According to DFT-r2SCAN, orthorhombic CaAu<sub>3</sub>Al<sub>2</sub> (Pnma, #62) has a formation energy per atom of -0.7 eV atom⁻¹. According to DFT-r2SCAN, Sc4Mg5Zr (P4/mmm) has a formation energy per atom of 0.0 eV atom⁻¹. At the DFT-r2SCAN level, orthorhombic MoAlSi (Fdd2, #43) shows a formation energy per atom of -0.4 eV atom⁻¹. According to DFT-r2SCAN, monoclinic Na<sub>3</sub>PrPm<sub>2</sub>S<sub>6</sub> (C2/m, #12) has a formation energy per atom of -2.1 eV atom⁻¹. According to DFT-r2SCAN, monoclinic NaCu(SO<sub>4</sub>)<sub>2</sub> (C2/m, #12) has a formation energy per atom of -1.4 eV atom⁻¹. According to r2SCAN+rVV10, monoclinic C<sub>2</sub>H<sub>10</sub>Li<sub>2</sub>N<sub>2</sub>O<sub>8</sub>S<sub>2</sub> (C2/c, #15) has a formation energy per atom of -1.1 eV atom⁻¹. At the DFT-r2SCAN level, rhombohedral Cs<sub>3</sub>K<sub>3</sub>HgF<sub>8</sub> (R-3m, #166) shows a formation energy per atom of -2.6 eV atom⁻¹. At the DFT-r2SCAN level, U3Ni5Al19 (Cmcm) shows a formation energy per atom of -0.4 eV atom⁻¹.